Simulation summary

Q: What does r²SCAN give for CSi3 (P2/m, monoclinic)?
A: The DOS within ~0.4 eV of EF is 0.132 states/eV per atom and the highest zone-center phonon frequency of the computed cell is 789.5 cm-1.

Task: estimate the HSE06 result for ordered Zn0.25Cd0.75ZrBi (I4mm, tetragonal).
Answer: DOS within ~0.4 eV of EF 0.403 states/eV per atom